Computed values

Compound & Functional & Remark & Result \\
\hline
Al0.1875Ga0.8125As/MgS on Ge(110) & HSE06 with spin–orbit coupling & this method failed a lab check: barrier for electrons & E$_c$(MgS) - E$_c$(Al$_{0.1875}$Ga$_{0.8125}$As) 0.323 eV \\
GaAs/Al$_{0.375}$Ga$_{0.625}$As$_{0.4375}$P$_{0.5625}$ heterostructure, strained to GaAs (001) & HSE06 with spin–orbit coupling & - & E$_c$(Al$_{0.375}$Ga$_{0.625}$As$_{0.4375}$P$_{0.5625}$) - E$_c$(GaAs) 0.153 eV; E$_v$(GaAs) - E$_v$(Al$_{0.375}$Ga$_{0.625}$As$_{0.4375}$P$_{0.5625}$) 0.377 eV; computed band gap E$_g$ of GaAs 1.30 eV; computed band gap E$_g$ of Al$_{0.375}$Ga$_{0.625}$As$_{0.4375}$P$_{0.5625}$ 1.83 eV \\
In$_{0.125}$Al$_{0.6875}$Ga$_{0.1875}$P$_{0.625}$Sb$_{0.375}$/AlGaAs (56.25% Al) heterostructure, strained to GaAs (001) & HSE06 with spin–orbit coupling & - & E$_c$(Al$_{0.5625}$Ga$_{0.4375}$As) - E$_c$(In$_{0.125}$Al$_{0.6875}$Ga$_{0.1875}$P$_{0.625}$Sb$_{0.375}$) 0.219 eV; E$_v$(In$_{0.125}$Al$_{0.6875}$Ga$_{0.1875}$P$_{0.625}$Sb$_{0.375}$) - E$_v$(Al$_{0.5625}$Ga$_{0.4375}$As) 0.480 eV; computed band gap E$_g$ of In$_{0.125}$Al$_{0.6875}$Ga$_{0.1875}$P$_{0.625}$Sb$_{0.375}$ 1.26 eV; computed band gap E$_g$ of Al$_{0.5625}$Ga$_{0.4375}$As 1.96 eV \\
β-Al0.25Ga1.75O3/β-Al1.25Ga0.75O3 on β-AlGaO3(−201) & a dielectric-dependent hybrid with spin–orbit coupling & - & E$_c$(β-Al$_{1.25}$Ga$_{0.75}$O$_3$) - E$_c$(β-Al$_{0.25}$Ga$_{1.75}$O$_3$) 0.904 eV; computed band gap E$_g$ of β-Al$_{0.25}$Ga$_{1.75}$O$_3$ 5.46 eV; computed band gap E$_g$ of β-Al$_{1.25}$Ga$_{0.75}$O$_3$ 6.65 eV \\
ZnMgS (25% Zn)/Ge heterostructure, strained to Ge (110) & HSE06 with spin–orbit coupling & this method failed a lab check: barrier for electrons & E$_c$(Ge) - E$_c$(Zn$_{0.25}$Mg$_{0.75}$S) -0.292 eV \\
Si$_{0.5625}$Ge$_{0.34375}$Sn$_{0.09375}$/Ge heterostructure, strained to Si$_{0.0625}$Ge$_{0.9375}$ (110) & HSE06 with spin–orbit coupling & - & E$_c$(Ge) - E$_c$(Si$_{0.5625}$Ge$_{0.34375}$Sn$_{0.09375}$) 0.159 eV; E$_v$(Si$_{0.5625}$Ge$_{0.34375}$Sn$_{0.09375}$) - E$_v$(Ge) -0.328 eV; computed band gap E$_g$ of Si$_{0.5625}$Ge$_{0.34375}$Sn$_{0.09375}$ 0.867 eV; computed band gap E$_g$ of Ge 0.698 eV \\
ZnCdSe (31.25% Zn)/Zn$_{0.375}$Cd$_{0.0625}$Mg$_{0.5625}$S$_{0.4375}$Se$_{0.5625}$ heterostructure, strained to InP (001) & HSE06 with spin–orbit coupling & - & E$_c$(Zn$_{0.375}$Cd$_{0.0625}$Mg$_{0.5625}$S$_{0.4375}$Se$_{0.5625}$) - E$_c$(Zn$_{0.3125}$Cd$_{0.6875}$Se) 0.818 eV; E$_v$(Zn$_{0.3125}$Cd$_{0.6875}$Se) - E$_v$(Zn$_{0.375}$Cd$_{0.0625}$Mg$_{0.5625}$S$_{0.4375}$Se$_{0.5625}$) 0.608 eV; computed band gap E$_g$ of Zn$_{0.3125}$Cd$_{0.6875}$Se 1.56 eV; computed band gap E$_g$ of Zn$_{0.375}$Cd$_{0.0625}$Mg$_{0.5625}$S$_{0.4375}$Se$_{0.5625}$ 2.98 eV \\
PbZr$_{0.75}$Sn$_{0.25}$O$_3$/Ba$_{0.5}$Sr$_{0.5}$HfO$_3$ heterostructure, strained to SrHf$_{0.75}$Ti$_{0.25}$O$_3$ (001) & a dielectric-dependent hybrid with spin–orbit coupling & this method failed a lab check: barrier for electrons & E$_c$(Ba$_{0.5}$Sr$_{0.5}$HfO$_3$) - E$_c$(PbZr$_{0.75}$Sn$_{0.25}$O$_3$) 1.81 eV \\
CdSe/Zn$_{0.3125}$Cd$_{0.5}$Mg$_{0.1875}$S$_{0.1875}$Te$_{0.8125}$ heterostructure, strained to CdSe (001) & HSE06 with spin–orbit coupling & - & E$_c$(Zn$_{0.3125}$Cd$_{0.5}$Mg$_{0.1875}$S$_{0.1875}$Te$_{0.8125}$) - E$_c$(CdSe) 0.835 eV; E$_v$(CdSe) - E$_v$(Zn$_{0.3125}$Cd$_{0.5}$Mg$_{0.1875}$S$_{0.1875}$Te$_{0.8125}$) -0.588 eV; computed band gap E$_g$ of CdSe 1.39 eV; computed band gap E$_g$ of Zn$_{0.3125}$Cd$_{0.5}$Mg$_{0.1875}$S$_{0.1875}$Te$_{0.8125}$ 1.63 eV \\
InP/InAlAs (68.75% In) heterostructure, strained to In$_{0.75}$Al$_{0.25}$As (001) & HSE06 with spin–orbit coupling & - & E$_c$(In$_{0.6875}$Al$_{0.3125}$As) - E$_c$(InP) -0.0523 eV; E$_v$(InP) - E$_v$(In$_{0.6875}$Al$_{0.3125}$As) -0.219 eV; computed band gap E$_g$ of InP 1.21 eV; computed band gap E$_g$ of In$_{0.6875}$Al$_{0.3125}$As 0.938 eV \\
InAs/AlAs on In0.75Al0.25As0.4375P0.5625(001) & HSE06 with spin–orbit coupling & - & E$_c$(AlAs) - E$_c$(InAs) 0.791 eV; E$_v$(InAs) - E$_v$(AlAs) 0.557 eV; computed band gap E$_g$ of InAs 0.317 eV; computed band gap E$_g$ of AlAs 1.67 eV \\
GaAsP (12.5% P)/GaAsP (25% P) heterostructure, strained to AlAs (001) & HSE06 with spin–orbit coupling & - & E$_c$(GaAs$_{0.75}$P$_{0.25}$) - E$_c$(GaAs$_{0.875}$P$_{0.125}$) 0.0679 eV; E$_v$(GaAs$_{0.875}$P$_{0.125}$) - E$_v$(GaAs$_{0.75}$P$_{0.25}$) 0.0348 eV; computed band gap E$_g$ of GaAs$_{0.875}$P$_{0.125}$ 1.37 eV; computed band gap E$_g$ of GaAs$_{0.75}$P$_{0.25}$ 1.47 eV \\
ZnO/CdZnO (12.5% Cd) heterostructure, strained to GaN (10$\bar{1}$0) & HSE06 with spin–orbit coupling & - & E$_c$(Cd$_{0.125}$Zn$_{0.875}$O) - E$_c$(ZnO) -0.285 eV; computed band gap E$_g$ of ZnO 2.47 eV; computed band gap E$_g$ of Cd$_{0.125}$Zn$_{0.875}$O 2.13 eV \\
ZnMgS (6.25% Zn)/MgS heterostructure, strained to ZnSe (001) & HSE06 with spin–orbit coupling & - & E$_c$(MgS) - E$_c$(Zn$_{0.0625}$Mg$_{0.9375}$S) 0.0619 eV; E$_v$(Zn$_{0.0625}$Mg$_{0.9375}$S) - E$_v$(MgS) 0.0918 eV; computed band gap E$_g$ of Zn$_{0.0625}$Mg$_{0.9375}$S 4.39 eV; computed band gap E$_g$ of MgS 4.54 eV \\
AlAs0.5625P0.4375/GaAs on AlAs0.5625P0.4375(001) & HSE06 with spin–orbit coupling & - & E$_c$(GaAs) - E$_c$(AlAs$_{0.5625}$P$_{0.4375}$) 0.190 eV; E$_v$(AlAs$_{0.5625}$P$_{0.4375}$) - E$_v$(GaAs) -0.849 eV; computed band gap E$_g$ of AlAs$_{0.5625}$P$_{0.4375}$ 2.04 eV; computed band gap E$_g$ of GaAs 1.38 eV \\
AlAsSb (31.25% Sb)/In$_{0.0625}$Al$_{0.9375}$As$_{0.5}$Sb$_{0.5}$ heterostructure, strained to In$_{0.6875}$Al$_{0.3125}$As (001) & HSE06 with spin–orbit coupling & - & E$_c$(In$_{0.0625}$Al$_{0.9375}$As$_{0.5}$Sb$_{0.5}$) - E$_c$(AlAs$_{0.6875}$Sb$_{0.3125}$) 0.155 eV; E$_v$(AlAs$_{0.6875}$Sb$_{0.3125}$) - E$_v$(In$_{0.0625}$Al$_{0.9375}$As$_{0.5}$Sb$_{0.5}$) -0.0451 eV; computed band gap E$_g$ of AlAs$_{0.6875}$Sb$_{0.3125}$ 1.44 eV; computed band gap E$_g$ of In$_{0.0625}$Al$_{0.9375}$As$_{0.5}$Sb$_{0.5}$ 1.55 eV \\
InP/Al0.5625Ga0.4375As0.625Sb0.375 on InP(001) & HSE06 with spin–orbit coupling & - & E$_c$(Al$_{0.5625}$Ga$_{0.4375}$As$_{0.625}$Sb$_{0.375}$) - E$_c$(InP) 0.625 eV; E$_v$(InP) - E$_v$(Al$_{0.5625}$Ga$_{0.4375}$As$_{0.625}$Sb$_{0.375}$) -0.578 eV; computed band gap E$_g$ of InP 1.38 eV; computed band gap E$_g$ of Al$_{0.5625}$Ga$_{0.4375}$As$_{0.625}$Sb$_{0.375}$ 1.43 eV \\
Al0.1875Ga0.8125N/In0.0625Ga0.9375N on GaN(0001) & HSE06 with spin–orbit coupling & - & E$_c$(In$_{0.0625}$Ga$_{0.9375}$N) - E$_c$(Al$_{0.1875}$Ga$_{0.8125}$N) -0.386 eV; computed band gap E$_g$ of Al$_{0.1875}$Ga$_{0.8125}$N 3.57 eV; computed band gap E$_g$ of In$_{0.0625}$Ga$_{0.9375}$N 2.96 eV \\
In$_{0.4375}$Ga$_{0.5625}$As$_{0.25}$P$_{0.75}$/In$_{0.4375}$Al$_{0.5}$Ga$_{0.0625}$As$_{0.6875}$P$_{0.3125}$ heterostructure, strained to In$_{0.375}$Al$_{0.625}$As (001) & HSE06 with spin–orbit coupling & - & E$_c$(In$_{0.4375}$Al$_{0.5}$Ga$_{0.0625}$As$_{0.6875}$P$_{0.3125}$) - E$_c$(In$_{0.4375}$Ga$_{0.5625}$As$_{0.25}$P$_{0.75}$) 0.269 eV; E$_v$(In$_{0.4375}$Ga$_{0.5625}$As$_{0.25}$P$_{0.75}$) - E$_v$(In$_{0.4375}$Al$_{0.5}$Ga$_{0.0625}$As$_{0.6875}$P$_{0.3125}$) 0.149 eV; computed band gap E$_g$ of In$_{0.4375}$Ga$_{0.5625}$As$_{0.25}$P$_{0.75}$ 1.31 eV; computed band gap E$_g$ of In$_{0.4375}$Al$_{0.5}$Ga$_{0.0625}$As$_{0.6875}$P$_{0.3125}$ 1.73 eV \\
InAlAs (43.75% In)/InP heterostructure, strained to InP (001) & HSE06 with spin–orbit coupling & - & E$_c$(InP) - E$_c$(In$_{0.4375}$Al$_{0.5625}$As) -0.310 eV; E$_v$(In$_{0.4375}$Al$_{0.5625}$As) - E$_v$(InP) 0.166 eV; computed band gap E$_g$ of In$_{0.4375}$Al$_{0.5625}$As 1.53 eV; computed band gap E$_g$ of InP 1.38 eV \\
SiGe (25% Ge)/SiGe (18.75% Ge) heterostructure, strained to Si (001) & HSE06 with spin–orbit coupling & - & E$_c$(Si$_{0.8125}$Ge$_{0.1875}$) - E$_c$(Si$_{0.75}$Ge$_{0.25}$) -0.0219 eV; E$_v$(Si$_{0.75}$Ge$_{0.25}$) - E$_v$(Si$_{0.8125}$Ge$_{0.1875}$) 0.0669 eV; computed band gap E$_g$ of Si$_{0.75}$Ge$_{0.25}$ 0.935 eV; computed band gap E$_g$ of Si$_{0.8125}$Ge$_{0.1875}$ 0.980 eV \\
GaAsSb (37.5% Sb)/InGaAs (43.75% In) heterostructure, strained to InP (001) & HSE06 with spin–orbit coupling & - & E$_c$(In$_{0.4375}$Ga$_{0.5625}$As) - E$_c$(GaAs$_{0.625}$Sb$_{0.375}$) -0.340 eV; E$_v$(GaAs$_{0.625}$Sb$_{0.375}$) - E$_v$(In$_{0.4375}$Ga$_{0.5625}$As) 0.331 eV; computed band gap E$_g$ of GaAs$_{0.625}$Sb$_{0.375}$ 0.637 eV; computed band gap E$_g$ of In$_{0.4375}$Ga$_{0.5625}$As 0.627 eV \\
YLuO3/SrZrO3 on BaSn0.5Ti0.5O3(001) & a dielectric-dependent hybrid with spin–orbit coupling & this method failed a lab check: barrier for electrons & E$_c$(SrZrO$_3$) - E$_c$(YLuO$_3$) -1.41 eV \\
MgS0.8125Te0.1875/MgS0.3125Se0.6875 on InP(001) & HSE06 with spin–orbit coupling & - & E$_c$(MgS$_{0.3125}$Se$_{0.6875}$) - E$_c$(MgS$_{0.8125}$Te$_{0.1875}$) -0.133 eV; E$_v$(MgS$_{0.8125}$Te$_{0.1875}$) - E$_v$(MgS$_{0.3125}$Se$_{0.6875}$) 0.510 eV; computed band gap E$_g$ of MgS$_{0.8125}$Te$_{0.1875}$ 3.28 eV; computed band gap E$_g$ of MgS$_{0.3125}$Se$_{0.6875}$ 3.65 eV \\
Al$_{0.3125}$Ga$_{0.6875}$As$_{0.5}$P$_{0.5}$/GaAsP (18.75% P) heterostructure, strained to GaAs (001) & HSE06 with spin–orbit coupling & - & E$_c$(GaAs$_{0.8125}$P$_{0.1875}$) - E$_c$(Al$_{0.3125}$Ga$_{0.6875}$As$_{0.5}$P$_{0.5}$) -0.0977 eV; E$_v$(Al$_{0.3125}$Ga$_{0.6875}$As$_{0.5}$P$_{0.5}$) - E$_v$(GaAs$_{0.8125}$P$_{0.1875}$) -0.279 eV; computed band gap E$_g$ of Al$_{0.3125}$Ga$_{0.6875}$As$_{0.5}$P$_{0.5}$ 1.84 eV; computed band gap E$_g$ of GaAs$_{0.8125}$P$_{0.1875}$ 1.46 eV \\
β-(Al$_{0.25}$Ga$_{0.75}$)$_2$O$_3$/β-(Al$_{0.375}$Ga$_{0.625}$)$_2$O$_3$ heterostructure, strained to β-Ga$_2$O$_3$ ($\bar{2}$01) & a dielectric-dependent hybrid with spin–orbit coupling & - & E$_c$(β-(Al0.375Ga0.625)2O3) - E$_c$(β-(Al0.25Ga0.75)2O3) 0.236 eV; computed band gap E$_g$ of β-(Al0.25Ga0.75)2O3 5.41 eV; computed band gap E$_g$ of β-(Al0.375Ga0.625)2O3 5.73 eV \\
In$_{0.875}$Al$_{0.0625}$Ga$_{0.0625}$As/GaSb heterostructure, strained to GaSb (001) & HSE06 with spin–orbit coupling & - & E$_c$(GaSb) - E$_c$(In$_{0.875}$Al$_{0.0625}$Ga$_{0.0625}$As) 0.810 eV; E$_v$(In$_{0.875}$Al$_{0.0625}$Ga$_{0.0625}$As) - E$_v$(GaSb) -0.553 eV; computed band gap E$_g$ of In$_{0.875}$Al$_{0.0625}$Ga$_{0.0625}$As 0.332 eV; computed band gap E$_g$ of GaSb 0.589 eV \\
ZnCdSe (25% Zn)/Cd$_{0.625}$Mg$_{0.375}$S$_{0.6875}$Se$_{0.25}$Te$_{0.0625}$ heterostructure, strained to InP (001) & HSE06 with spin–orbit coupling & - & E$_c$(Cd$_{0.625}$Mg$_{0.375}$S$_{0.6875}$Se$_{0.25}$Te$_{0.0625}$) - E$_c$(Zn$_{0.25}$Cd$_{0.75}$Se) 0.343 eV; E$_v$(Zn$_{0.25}$Cd$_{0.75}$Se) - E$_v$(Cd$_{0.625}$Mg$_{0.375}$S$_{0.6875}$Se$_{0.25}$Te$_{0.0625}$) 0.492 eV; computed band gap E$_g$ of Zn$_{0.25}$Cd$_{0.75}$Se 1.51 eV; computed band gap E$_g$ of Cd$_{0.625}$Mg$_{0.375}$S$_{0.6875}$Se$_{0.25}$Te$_{0.0625}$ 2.34 eV \\
GaAsP (31.25% P)/In$_{0.4375}$Ga$_{0.5625}$As$_{0.0625}$P$_{0.9375}$ heterostructure, strained to GaAs (001) & HSE06 with spin–orbit coupling & - & E$_c$(In$_{0.4375}$Ga$_{0.5625}$As$_{0.0625}$P$_{0.9375}$) - E$_c$(GaAs$_{0.6875}$P$_{0.3125}$) -0.00168 eV; E$_v$(GaAs$_{0.6875}$P$_{0.3125}$) - E$_v$(In$_{0.4375}$Ga$_{0.5625}$As$_{0.0625}$P$_{0.9375}$) 0.334 eV; computed band gap E$_g$ of GaAs$_{0.6875}$P$_{0.3125}$ 1.55 eV; computed band gap E$_g$ of In$_{0.4375}$Ga$_{0.5625}$As$_{0.0625}$P$_{0.9375}$ 1.88 eV \\
GaAsP (93.75% P)/AlGaP (37.5% Al) heterostructure, strained to GaP (001) & HSE06 with spin–orbit coupling & - & E$_c$(Al$_{0.375}$Ga$_{0.625}$P) - E$_c$(GaAs$_{0.0625}$P$_{0.9375}$) -0.216 eV; E$_v$(GaAs$_{0.0625}$P$_{0.9375}$) - E$_v$(Al$_{0.375}$Ga$_{0.625}$P) 0.277 eV; computed band gap E$_g$ of GaAs$_{0.0625}$P$_{0.9375}$ 2.15 eV; computed band gap E$_g$ of Al$_{0.375}$Ga$_{0.625}$P 2.21 eV \\
MgS0.4375Se0.5625/Hg0.3125Zn0.6875Se on Zn0.1875Cd0.8125Se(001) & HSE06 with spin–orbit coupling & - & E$_c$(Hg$_{0.3125}$Zn$_{0.6875}$Se) - E$_c$(MgS$_{0.4375}$Se$_{0.5625}$) -1.37 eV; E$_v$(MgS$_{0.4375}$Se$_{0.5625}$) - E$_v$(Hg$_{0.3125}$Zn$_{0.6875}$Se) -1.17 eV; computed band gap E$_g$ of MgS$_{0.4375}$Se$_{0.5625}$ 3.59 eV; computed band gap E$_g$ of Hg$_{0.3125}$Zn$_{0.6875}$Se 1.06 eV \\
In$_{0.1875}$Al$_{0.125}$Ga$_{0.6875}$As/GaAsP (18.75% P) heterostructure, strained to GaAs (001) & HSE06 with spin–orbit coupling & - & E$_c$(GaAs$_{0.8125}$P$_{0.1875}$) - E$_c$(In$_{0.1875}$Al$_{0.125}$Ga$_{0.6875}$As) 0.157 eV; E$_v$(In$_{0.1875}$Al$_{0.125}$Ga$_{0.6875}$As) - E$_v$(GaAs$_{0.8125}$P$_{0.1875}$) 0.0731 eV; computed band gap E$_g$ of In$_{0.1875}$Al$_{0.125}$Ga$_{0.6875}$As 1.23 eV; computed band gap E$_g$ of GaAs$_{0.8125}$P$_{0.1875}$ 1.46 eV \\